Compound; Symmetry; System; Functional; Remark; CBM effective mass [m₀]
RbLiSnBr5Cl; P1; -; DFT (PBEsol); -; 0.72
Zn6Sb3AsO12; Pc; -; r2SCAN meta-GGA; -; 2.33
AlInGa4Te3S3; Cm; -; r2SCAN+D3(BJ); -; 0.33
K2NiTe2; C2/m; -; r2SCAN meta-GGA; -; 0.54
Ti4Au4AlTl3; P-43m; -; r2SCAN meta-GGA; -; 0.77
GaGeSe; R-3m; -; r2SCAN+rVV10; -; 0.10
AsSe2; C2/m; nanosheet, N = 3 layers; r2SCAN+D3(BJ); -; 0.22
Al5P3As2; Cm; -; r2SCAN meta-GGA; doubtful; 0.32
Ge3S2I2; C2/m; nanosheet, N = 2 layers; GAM; doubtful: the result may have an error that comes from the set-up or the analysis; 0.21
ordered GeS0.375Se0.375Te0.25; Cm; -; r2SCAN+SOC; -; 0.25
ordered BaScAuTe0.5Se2.5; Pm; -; r2SCAN meta-GGA; -; 0.55
RbNaTeBr6; P312; -; rMS-RPBEl; -; 1.70
Lu2CCl2; R-3m; nanosheet, 1 monolayer; r2SCAN+D3(BJ); -; 0.33
SnPS3; R-3; -; DFT-LDA; doubtful; 0.38
ordered In0.8Ga0.2P0.8Sb0.2; Imm2; -; HISS+SOC; -; 0.09
K2Cd2STeSe; Cm; -; r2SCAN meta-GGA; -; 0.23
TaPtAl; F-43m; -; HSE06 hybrid DFT; -; 0.20
HfSHBr; R3m; nanosheet, 1 monolayer; HSE06+D3; -; 1.87
LaAuS2; Pmma; -; MS1; doubtful: the gap is so narrow that the bands may be inverted; 0.50
MgCd2STe2; P3m1; -; WC; -; 0.10
ZnTe; R-3m; sheet, 1 layer; DFT-LDA; -; 0.10
Ba2Sn3O8; C2/m; -; DFT (PBEsol); -; 0.37
Na2CdSiSeS3; Cm; -; TASK; -; 1.03
KMgAgSe2; P2/c; -; MGGAC; doubtful; 0.37